Simulation summary

formula; symmetry; theory; bulk modulus [GPa]
rubidium hafnium nitride (RbHf7N8); P-6m2, #187; r2SCAN; 207